DFT results

formula, symmetry, system, theory, result
Na3Ag2F5, Immm, -, DFT (PBE), longest Na bond length in the first coordination shell 2.439 Å
Na3SbAs2Cl2, Fmm2, at 1.5 GPa, DFT (PBEsol), longest Na bond length in the first coordination shell 3.457 Å; relative volume change -5.161 %
thenardite (sodium sulfate), -, -, DFT-LDA, longest Na bond length in the first coordination shell 2.451 Å
NaHZnP2O7, P-1, +3% [100] uniaxial strain, DFT (PBE), longest Na bond length in the first coordination shell 2.828 Å; ⟨ε⊥⟩ -0.927 %